First-principles data

Fe3Ni2, (001) film, ~13 Å thick ({100} of the parent tetragonal lattice), outermost Ni replaced by Pt | PBE | electronic density of states near the Fermi level (within about 0.2 eV) 0.845 states/eV per atom | spin polarisation near the Fermi level -36.78 % | largest atomic spin magnetic moment 2.732 μ_B
alpha-MoSi2 [I4/mmm], (001) surface, 11.7 Å film | LDA | electronic density of states near the Fermi level (within about 0.2 eV) 0.339 states/eV per atom